Calculated properties

* Sr$_{2}$BN$_{2}$H (Pnma): r²SCAN shifted to the HSE06 gap refractive index along the a axis at 589 nm 2.00, n (E ∥ b, λ = 589 nm) 1.89, refractive index along the c axis at 589 nm 2.07
* Sr$_{2}$CdB$_{2}$O$_{6}$ (C2/m): r²SCAN shifted to the HSE06 gap refractive index at 589 nm at 4° to the c axis 1.74, n (E ∥ b, λ = 589 nm) 1.78, refractive index nearly perpendicular to (100) at a wavelength of 589 nm 1.79